Computed values

| formula | symmetry | functional | result |
|---|---|---|---|
| rhombohedral ordered In0.5Al1.5O3 | R-3, No. 148 | GGA-PBEsol | c13 72.70 GPa; c33 302.9 GPa; c44 74.33 GPa; Poisson's ratio (Voigt–Reuss–Hill average) 0.255; aggregate compressional wave velocity V_P 8.229 km/s; polycrystalline transverse sound velocity 4.720 km/s |
| tetragonal Al2 As2 In1 P1 | I-4m2, No. 119 | GGA-PBEsol | c13 54.80 GPa; c33 99.54 GPa; c44 45.98 GPa; Poisson's ratio (Voigt–Reuss–Hill average) 0.284; Vickers hardness (empirical model) 5.398 GPa; aggregate compressional wave velocity V_P 5.383 km/s |